DFT results

According to MACE-MPA-0 (machine-learned potential), rhombohedral Co2In2SnSb (R3m) has a C44 of 41.46 GPa, a Poisson's ratio (Hill) of 0.291, a speed of sound (longitudinal, polycrystalline) of 4.112 km/s, a transverse elastic wave velocity in the polycrystal of 2.234 km/s and an elastic-constant Debye temperature TD of 275.0 K.

According to OFR2, rhombohedral Ni3ZnO7 (R-3) (+1% biaxial strain in the (0001) plane) has a calculated Eg of 0.94 eV.

According to PET-OMAD-S (machine-learned potential), 33R-carborundum (+1.2% biaxial strain in the (10-10) plane) has an energy relative to the unstrained structure of 4.766 meV/atom and a direction-averaged in-plane stress σip (positive for tension) of 6.022 GPa.

According to PBE0, cubic lutetium(III) fluoride (LuF3) (Pm-3m) has a calculated Eg of 9.71 eV.